Simulation summary

crystal	symmetry	system	functional	remark	substitutional energy [eV]
NiRuMoW	Pmm2	Fe-for-Mo substitution, 1-in-8 replacement	MACE-MPA-0 (machine-learned potential)	-	0.2
NaNb3O8	Pmmn	Hf substituting for Nb (4-fold site), 1 in 12	MACE-MPA-0+D3(BJ) (machine-learned potential)	-	-1.5
MoW2Ta	P4/mmm	Nb-for-Ta substitution, 1-in-8 replacement	HSE06 hybrid DFT	-	0.2
ZnNi3C	Pm-3m	Al-for-Zn substitution, 1-in-8 replacement	DFT (PBEsol)	-	-0.9
AlAu	I4/mcm	Si-for-Al substitution, 1-in-16 replacement	HSE06 hybrid DFT	-	0.6
stannite-type SnHgCu2Se4	-	Ru-for-Cu substitution, 1-in-8 replacement	r2SCAN meta-GGA	-	2.2
PdCaBa3	R-3m	La-for-Ca substitution, 1-in-7 replacement	vdW-DF	doubtful: it includes the strain energy of another functional's geometry	0.7
CdZnSi2P4	I-4	Hg substituting for Cd, 1 in 5	r2SCAN meta-GGA	-	0.6
Ga8TeSe4S3	P3m1	Pb-for-Ga substitution (site 1 of 8), 1-in-24 replacement	PET-OMat-S+D3(BJ) (machine-learned potential)	-	1.4
InSiTe3	P-31m	Mo-for-Te substitution, 1-in-18 replacement	r2SCAN meta-GGA	doubtful: it includes the strain energy of another functional's geometry	3.4
eulytine (bismuth orthosilicate)	-	Re-for-Bi substitution, 1-in-8 replacement	r2SCAN meta-GGA	-	3.4
ZnRhHfSc	F-43m	Ni-for-Rh substitution, 1-in-8 replacement	r2SCAN meta-GGA	-	1.1
LaScRhSi2	I-4m2	Sn substituting for Si, 1 in 10	BLYP	doubtful: it includes the strain energy of another functional's geometry	0.7
Ti2Sn	P63/mmc	Al substituting for Sn, 1 in 12	DFT (PBEsol)	doubtful	0.2
Nb5B2P	Fmmm	C-for-P substitution, 1-in-4 replacement	r2SCAN meta-GGA	-	3.3
Nb5WC3	P3m1	V substituting for W, 1 in 4	HSE06 hybrid DFT	-	-0.6
D019 SnTi3	P63/mmc	Bi-for-Sn substitution, 1-in-6 replacement	DFT (PBEsol)	-	0.8
Zn4PtMg5	P4/mmm	Li-for-Mg substitution (next to 6 Mg and 8 Zn), 1-in-20 replacement	PET-OMat-S (machine-learned potential)	-	-0.2
Ga4In2P3As3	P1	Cd-for-In substitution (next to 2 As and 2 P), 1-in-4 replacement	DFT-LDA	doubtful: it includes the strain energy of another functional's geometry	0.7
PtZr2HfTe8	P3m1	Sb-for-Te substitution (site 3 of 8), 1-in-32 replacement	vdW-DF-C09	doubtful: it includes the strain energy of another functional's geometry	1.3
η-Cu3Ti3O	-	F-for-O substitution, 1-in-4 replacement	r2SCAN meta-GGA	-	2.3
Cu5Pt3	Cmmm	Zn-for-Cu substitution (site 1 of 3), 1-in-20 replacement	r²SCAN+SOC	doubtful: it includes the strain energy of another functional's geometry	-0.8
wurtz-kesterite ZnLi2GeSe4	-	Mg-for-Li substitution (site 1 of 2), 1-in-8 replacement	WC	doubtful: it includes the strain energy of another functional's geometry	0.5
Ga4CaO7	C2/c	Ti-for-Ga substitution (site 2 of 2), 1-in-8 replacement	r²SCAN+D3(BJ)	doubtful: it includes the strain energy of another functional's geometry	-1.7